Task: estimate the r2SCAN+rVV10 result for rhombohedral As₂Ga₂S₃Te₃ [#160] ((0001) plane strained biaxially by -0.5%) (remark: doubtful: the average over energy may be far from the value at the Fermi level itself, and can even change the other way).
Answer: DOS near E_F (about ±0.2 eV) 0.143 states/eV per atom

Q: What does WC give for tetragonal Pt₅Sn₂ [#123]?
A: The DOS near E_F (about ±0.2 eV) is 0.200 states/eV per atom.

Q: What does GGA-PBEsol give for orthorhombic Ag₆Au₂In [#71]?
A: The DOS near E_F (about ±0.2 eV) is 0.274 states/eV per atom.

Task: estimate the HSE result for hexagonal ScAuSn [#194].
Answer: DOS near E_F (about ±0.2 eV) 0.316 states/eV per atom

Task: estimate the LDA (VWN) result for orthorhombic MnCo₂Ni₅ [#65].
Answer: DOS near E_F (about ±0.2 eV) 1.302 states/eV per atom, DOS spin polarization near E_F -29.65 % and largest atomic spin magnetic moment 2.573 μ_B

Q: What does r²SCAN give for Ca6In2O [Fm-3m] (-1% biaxial strain in the (110) plane)?
A: The DOS near E_F (about ±0.2 eV) is 0.998 states/eV per atom, the total energy per atom referenced to zero strain is 1.361 meV per atom and the mean in-plane normal stress in the tension-positive convention is -0.801 GPa.

Task: estimate the HSE result for Nb₂CSb MAX phase.
Answer: DOS near E_F (about ±0.2 eV) 0.414 states/eV per atom

Q: What does GGA-PBEsol give for orthorhombic Sc₂MnCo₃ [#65]?
A: The DOS near E_F (about ±0.2 eV) is 0.461 states/eV per atom, the DOS spin polarization near E_F is 50.40 % and the largest atomic spin magnetic moment is 2.950 μ_B.

Q: What does DFT-LDA give for trigonal PtSnMoS₆ [#156] (same cell size and shape as PtSnMoSe₆)?
A: The DOS near E_F (about ±0.2 eV) is 0.331 states/eV per atom.

Q: What does r²SCAN give for orthorhombic MnCoB₂ [#26] (P = 2 GPa)?
A: The DOS near E_F (about ±0.2 eV) is 0.397 states/eV per atom, the DOS spin polarization near E_F is -50.19 %, the largest atomic spin magnetic moment is 2.245 μ_B and the element-resolved orbital moment for the most magnetic element is 0.013 μ_B.

Task: estimate the GGA-PBEsol result for NiAg3 [P63/mmc].
Answer: DOS near E_F (about ±0.2 eV) 0.509 states/eV per atom

Task: estimate the r2SCAN-L result for tetragonal UCo₅Si₃ [#123] ((001) plane strained biaxially by +0.75%).
Answer: DOS near E_F (about ±0.2 eV) 0.612 states/eV per atom, DOS spin polarization near E_F 33.77 % and largest atomic spin magnetic moment 1.915 μ_B

Task: estimate the vdW-DF3-opt1 result for CsNa2Bi [R3m].
Answer: DOS near E_F (about ±0.2 eV) 0.229 states/eV per atom and average band velocity magnitude at E_F 1.549 10⁵ m/s

Q: What does GGA-PBEsol give for tetragonal Ag₇Ni₂ [#139] (I4/mmm symmetry prior to optimization)?
A: The DOS near E_F (about ±0.2 eV) is 0.568 states/eV per atom.

Task: estimate the M11-L result for trigonal TiMoTaC₃ [#156] (-3% strain along [0001], no Poisson relaxation).
Answer: DOS near E_F (about ±0.2 eV) 0.408 states/eV per atom

Q: What does rSCAN give for cubic Ir₇Sb [#225] (same cell size and shape as Pt₇Sb)?
A: The DOS near E_F (about ±0.2 eV) is 0.814 states/eV per atom.

Task: estimate the r2SCAN+rVV10 result for orthorhombic Ti₂Sb₂TeSe [#44] (P = 1.5 GPa).
Answer: DOS near E_F (about ±0.2 eV) 0.190 states/eV per atom

Task: estimate the GGA-PBEsol result for Ni [Fm-3m].
Answer: DOS near E_F (about ±0.2 eV) 1.666 states/eV per atom, average band velocity magnitude at E_F 2.832 10⁵ m/s, DOS spin polarization near E_F -80.31 %, Hill shear modulus 107.5 GPa, Hill-averaged Young's modulus 278.5 GPa and c11 315.3 GPa
Measurements on Ni (Fm-3m) find a shear modulus of 79 GPa (fcc, commercial purity), a Young's modulus of 200 GPa (fcc, 298 K) and a C11 of 250.8 GPa (single crystal, 298 K).

Q: What does DFT-LDA give for tetragonal CrRh₅ [#123] (+1.2% [100] uniaxial strain)?
A: The DOS near E_F (about ±0.2 eV) is 1.179 states/eV per atom.

Task: estimate the r²SCAN result for Pt3Ni3Zn2 [Pmmm].
Answer: DOS near E_F (about ±0.2 eV) 0.590 states/eV per atom, DOS spin polarization near E_F -46.66 %, Hill shear modulus 75.29 GPa, Hill-averaged Young's modulus 201.3 GPa, largest atomic spin magnetic moment 0.779 μ_B and ν_H 0.337

Q: What does PBEsol+SOC give for cubic Y₃GeC [#221]?
A: The DOS near E_F (about ±0.2 eV) is 0.441 states/eV per atom.

Task: estimate the DFT-LDA result for orthorhombic MoRu₃Ni₂ [#38] (+2% [100] uniaxial strain).
Answer: DOS near E_F (about ±0.2 eV) 1.073 states/eV per atom

Task: estimate the r²SCAN result for tetragonal SrNiGa₆ [#123].
Answer: DOS near E_F (about ±0.2 eV) 0.269 states/eV per atom, Hill shear modulus 45.43 GPa, Hill-averaged Young's modulus 113.4 GPa, c11 142.2 GPa, c12 25.53 GPa and c13 49.23 GPa

Q: What does MS0 give for Pd5Pt4 [C2/m]?
A: The DOS near E_F (about ±0.2 eV) is 1.782 states/eV per atom.

Q: What does HISS give for cubic YPt₄Ag [#216] (same cell size and shape as CaPt₄Ag)?
A: The DOS near E_F (about ±0.2 eV) is 0.456 states/eV per atom.

Q: What does TASK give for LaPd3B [Pm-3m] (on the lattice of EuPd3B)?
A: The DOS near E_F (about ±0.2 eV) is 0.724 states/eV per atom.

Task: estimate the GGA-PBEsol result for orthorhombic Co₅Ni₃Pd₂ [#38].
Answer: DOS near E_F (about ±0.2 eV) 1.039 states/eV per atom, DOS spin polarization near E_F -71.07 % and largest atomic spin magnetic moment 1.813 μ_B

Q: What does r²SCAN give for orthorhombic TiNb₆In [#38] (P = 1.5 GPa)?
A: The DOS near E_F (about ±0.2 eV) is 0.895 states/eV per atom.

Q: What does DFT-LDA give for tetragonal Ag₃Sn₂Sb [#123]?
A: The DOS near E_F (about ±0.2 eV) is 0.370 states/eV per atom.

Q: What does DFT-LDA give for hexagonal MnPdP [#189] (120° magnetic order)?
A: The DOS near E_F (about ±0.2 eV) is 0.772 states/eV per atom, the largest atomic spin magnetic moment is 2.550 μ_B and the energy relative to the ferromagnetically initialized state is 79.16 meV per Mn atom.

Task: estimate the r²SCAN result for cubic NbMoRuCo [#216] (+2.4% strain along [111], no Poisson relaxation).
Answer: DOS near E_F (about ±0.2 eV) 0.921 states/eV per atom, average band velocity magnitude at E_F 3.080 10⁵ m/s, DOS spin polarization near E_F 7.11 % and largest atomic spin magnetic moment 1.984 μ_B

Q: What does r²SCAN give for tetragonal MoRh₂ [#139]?
A: The DOS near E_F (about ±0.2 eV) is 0.747 states/eV per atom, the average band velocity magnitude at E_F is 5.614 10⁵ m/s, the Hill shear modulus is 131.8 GPa, the Hill-averaged Young's modulus is 340.2 GPa, the c11 is 489.4 GPa and the c12 is 122.9 GPa.